Simulation summary

Compound, Space group, Method, Remark, Relative energy vs. Pmn21 ordering [meV per atom]
ordered Ge0.5Si0.5O2, P21/c, revTPSS, doubtful: it includes the strain energy of another functional's geometry, -8.112